Formula	Space group	Case	Theory	Remark	Result
ZnHgMgTe3	P3m1, no. 156	(11-20) face, 6.7 Å thick film	r2SCAN meta-GGA	-	electron affinity 3.60 eV
Fe3CoPtNi	P3m1	-	EAM (force field)	-	polycrystalline shear modulus in the Voigt-Reuss-Hill approximation 75.20 GPa; aggregate Young's modulus Y (VRH) 201.5 GPa; single-crystal elastic constant C11 353.4 GPa; single-crystal elastic constant C12 157.0 GPa; single-crystal elastic constant C13 126.6 GPa; single-crystal elastic constant C33 358.1 GPa
GaCuS2	P3m1, no. 156	(11-20) face, 5.6 Å thick film	DFT (PBEsol)	-	surface energy σ 0.37 J/m²
Nb2HfO6	P42/mnm	(001) surface, 17.9 Å film	HSE06 hybrid DFT	doubtful: the cells may differ in a second way, such as a distortion that only some of them made, so their differences needn't come from the stated change	electron affinity 3.23 eV
Ga2TeSe	R3m, no. 160	freestanding sheet, 1 ML	PBE0@PBE	doubtful	electron affinity 3.17 eV
Ru2VTa	P4/mmm, no. 123	-	r2SCAN meta-GGA	-	density of states within about 0.2 eV of the Fermi energy 0.863 states/eV per atom; average Fermi velocity 3.693 10⁵ m/s
ZnMgO2	R-3m, no. 166	Al_Zn defect, 1 of 8 replaced	DFT (PBEsol)	-	substitutional energy -1.60 eV
Pt2Si	P-62m	-	DFT (PBE)	-	calculated VBM–CBM gap 0.00 eV